Computed values

WC predicts that a nickel-on-aluminum substitution (Ni_Al) in delafossite AlAgO2 (R-3m, No. 166) (1 out of 7) (remark: doubtful: it includes the strain energy of another functional's geometry) has a substitutional energy of 5.74 eV.

HSE06 gives a neutral antimony monovacancy (V_Sb) (next to 6 Sb) in SnSb3 (Pmm2, No. 25) (in the tin-rich limit, using a cell of 32 atoms) (remark: doubtful: it includes the strain energy of another functional's geometry) a ΔE_f of 1.41 eV.

LDA gives a Ni4Ti(110) slab (I4/m, No. 87) (thickness t = 11.9 Å) a D(E) averaged from about 0.2 eV below to about 0.2 eV above E_F of 1.173 states/eV per atom.

HISS predicts that an orthorhombic TiLaO3(100) slab (Pnma, No. 62) (thickness t = 11.2 Å) has a vacuum work function of 3.01 eV.

r2SCAN gives neutral zinc on the gold site (Zn_Au) in ZnAuNb4C2 (P-6m2, No. 187) (32 atoms per supercell) a mean radial displacement of the defect's first coordination shell (positive outward) of -0.004 angstrom and a displacement d_max of the most displaced host atom of 0.023 angstrom.

LDA gives Y4N3 (R-3m, No. 166) (remark: doubtful: it includes the strain energy of another functional's geometry) a formation energy of -1.85 eV atom⁻¹.

r2SCAN gives the (110) surface of Pt2PdCu3 (P4/mmm) (3.9 Å film) an average nearest-neighbor distance ⟨d_NN⟩ of 2.560 angstrom, a distance between the top and bottom atomic planes of the slab of 2.286 angstrom and a shortest interatomic distance d_min of 2.549 angstrom.

HSE06 gives Cu3BiY2O6 (C2/m, No. 12) a calculated electronic band gap of 3.69 eV.

r2SCAN+D3(BJ) gives the (11-20) surface of corundum-type V2O3 (R-3c) (7.2 Å film) a D(E) averaged from about 0.2 eV below to about 0.2 eV above E_F of 0.415 states/eV per atom, a spin polarisation of the electronic states near the Fermi level of 100 % and a maximum atom-resolved spin moment of 1.794 μ_B.

LDA gives a monoclinic ScOF(010) slab (P2_1/c, No. 14) (thickness t = 5.1 Å) a calculated electronic band gap of 2.81 eV.

HSE06 predicts that cubic perovskite SrFeO3 (Pm-3m) (remark: doubtful) has a D(E) averaged from about 0.4 eV below to about 0.4 eV above E_F of 0.073 states/eV per atom and a spin polarisation of the electronic states near the Fermi level of 99.33 %.

HSE06 gives a ZnPdLa4(101) slab (P4/mcc, No. 124) (thickness t = 7.0 Å) a D(E) averaged from about 0.2 eV below to about 0.2 eV above E_F of 0.953 states/eV per atom.

PBEsol gives a neutral tin monovacancy (V_Sn) (site 1 of 3) in Sn3Cu2Au (P-3m1, No. 164) (36 atoms per supercell) a D(E) averaged from about 0.4 eV below to about 0.4 eV above E_F of 0.360 states/eV per atom.

r2SCAN+D3(BJ)-ATM predicts that a neutral O vacancy (site 2 of 2) in BaO2 (Cmce) (24-atom cell, O-rich) has a ΔE_f of 0.97 eV.

TM gives an AuCaAs(11-20) slab (P6_3mc, No. 186) (thickness t = 6.6 Å) (remark: doubtful: it includes the strain energy of another functional's geometry) a surface energy σ of 0.88 J/m2.

r2SCAN gives a Ba2SeTe(11-20) slab (R-3m, No. 166) (thickness t = 14.3 Å) an IP of 4.09 eV.

HSE06 predicts that neutral platinum on the rhodium site (Pt_Rh) in PtRh2 (P-3m1, No. 164) (27 atoms per supercell) has a D(E) averaged from about 0.4 eV below to about 0.4 eV above E_F of 1.082 states/eV per atom.

HSE06 predicts that LiSrBi (P4/nmm) has a calculated electronic band gap of 1.16 eV.

r2SCAN predicts that Zr4CaSr3O12 (Pm, No. 6) (remark: doubtful) has a hole conductivity effective mass (directional harmonic mean) of 3.965 m₀.

LDA predicts that a neutral Cr vacancy in MnCr2S4 (P-1) (28-atom cell, from the pure elements) (remark: doubtful: it includes the strain energy of another functional's geometry) has a ΔE_f of 1.39 eV.

HISS+SOC predicts that a film, in (001) orientation, of NbScGe (with a thickness of about 7 Å, orientation given in the ordered crystal's own axes) has a D(E) averaged from about 0.2 eV below to about 0.2 eV above E_F of 0.512 states/eV per atom.

MACE-MPA-0 (machine-learned potential) gives InSr3O (P6_3/mmc, No. 194) a G_VRH of 13.50 GPa, a Hill-averaged Young's modulus of 35.69 GPa, a C11 of 62.29 GPa, a C12 of 27.33 GPa, a C13 of 11.04 GPa and a C33 of 76.69 GPa.

PBEsol gives Zn4SiGe3O12 (P-1, No. 2) an aggregate compressional wave velocity V_P of 7.712 km/s, an isotropic aggregate V_S of 4.235 km/s and a Debye characteristic temperature from elastic data of 673.4 K.

r2SCAN predicts that Ru substituting for Si (site 3 of 3) in Fe11Si5 (Pm-3m) (1 in 10) (remark: doubtful) has a substitutional energy of 0.70 eV.